a-In–Ga–Zn–O with cation ratio In:Ga:Zn = 2:1:3, O atom (bonded to 1 In, 1 Ga and 2 Zn; 2.36 Å from the defect) at an O vacancy holding two H (charge +2; as one H on metal and a hydroxyl; the missing O was bonded to 3 In and 1 Zn; nearest metals In at 2.1 Å, In at 2.1 Å, Zn at 2.5 Å, In at 2.6 Å and Zn at 3.2 Å) | r2SCAN meta-GGA (remark: such values missed their lab check; a learned potential made the glass) | electric quadrupole coupling constant C_Q of the O-17 nucleus: 2.32 MHz | η (EFG): 0.59
bare anatase TiO2(101), Al atom (bonded to 3 C, and to O of the surface) of intact adsorbed AlMe3, coverage 0.86 per nm² | PBEsol ΔSCF on r2SCAN+rVV10 geometries (remark: its lab check passed, but had no case like this; its calibration, in a metal, may not carry over) | EB(Al 2p3/2) (adsorbate-free surface E_vac = 0, calibrated to one experimental line): 77.69 eV